Computed values

When the close-packed step with a square microfacet (A-step) on the Ti termination of the (111) surface of TiN [Fm-3m, cubic] (one-layer step without reconstruction, taken from a (335) vicinal with 9.5 Å terraces, most stable PBEsol edge at the centre of the chemical potential window, lowest coordination at N (CN 3), 1.3 more N per period along the step than bulk and terraces account for) is calculated with RPBE on rescaled PBEsol geometries (remark: the same calculation in r2SCAN+rVV10 missed its lab check; the unreconstructed terrace may be unstable against steps), the step-edge formation energy per repeat (Δμ at the centre of the window between the elemental limits) is -697 meV, the E_step per unit length (μ midway between the pure-element limits) is -230.2 meV/Å, the step formation energy per period in the Ti-rich limit (μ_Ti of pure Ti) is 1349 meV and the step formation energy per period in the N-rich limit (μ_N of pure N) is -2743 meV.